HSE run on CuSeCl [Cmce] finished: calculated smallest direct gap = 1.09 eV
r²SCAN run on SmRh6Ge4 [P-6m2, No. 187] finished: mean Bader basin volume V_Bader of Sm = 17.4 Å^3, mean Bader basin volume V_Bader of Rh = 16.6 Å^3, mean Bader basin volume V_Bader of Ge = 13.3 Å^3
r2SCAN+U run on Rb2CaVF6 [Fm-3m, No. 225] finished: paramagnetic Curie temperature θp = -2.1 K
r2SCAN+rVV10 run on TlCu2SnCl8 [P-1, No. 2] finished: magnitude of the spin contribution to the copper magnetic moment in the presence of SOC = 0.33 μB